1. glassy Co–B–P (81 at.% Co, 10 at.% B and 9 at.% P): DFT-r2SCAN (remark: a learned potential made the glass) density 8.268 g/cm³, mean coordination 12.1, mean bond length 2.441 Å, formation energy -0.00913 eV/atom
2. amorphous Ge41Ti27Nb26Al6 oxide: r2SCAN+rVV10 (remark: a learned potential made the glass) density 3.919 g/cm³, Young's modulus 68.6 GPa, mean coordination of the cations 4.74, mean bond length 1.846 Å, formation energy -2.51 eV/atom
3. ZrYTaO$_x$ glass (Zr:Y:Ta = 59:31:10): r2SCAN+rVV10 (remark: a learned potential made the glass) density 5.768 g/cm³, Young's modulus 129 GPa, mean coordination of the cations 6.52, mean bond length 2.176 Å, formation energy -3.68 eV/atom
4. Si-O-N glass (N/(N+O) = 0.12): a learned potential density 2.332 g/cm³, number density 70.10 atoms/nm³, mean coordination of the cations 3.993
5. LaTeO$_x$ glass (La:Te = 31:69): r2SCAN+rVV10 (remark: a learned potential made the glass) density 5.627 g/cm³, Young's modulus 46.8 GPa, mean coordination of the cations 4.97, mean bond length 2.216 Å, formation energy -1.90 eV/atom
6. glassy Fe–Co–B (52 at.% Fe, 17 at.% Co and 31 at.% B): DFT-r2SCAN (remark: a learned potential made the glass) density 7.333 g/cm³, mean coordination 11.9, mean bond length 2.396 Å, formation energy -0.0341 eV/atom
7. SnInAlO$_x$ glass (Sn:In:Al = 58:36:6): r2SCAN+rVV10 (remark: a learned potential made the glass) density 6.535 g/cm³, Young's modulus 120 GPa, mean coordination of the cations 5.81, mean bond length 2.088 Å, formation energy -1.84 eV/atom
8. Al-Hf-Sr-O-N glass (cation ratio Al:Hf:Sr = 55:26:19, N/(N+O) = 0.47): r2SCAN+rVV10 (remark: a learned potential made the glass) density 5.378 g/cm³, Young's modulus 132 GPa, mean coordination of the cations 4.90, mean bond length 2.122 Å, formation energy -2.41 eV/atom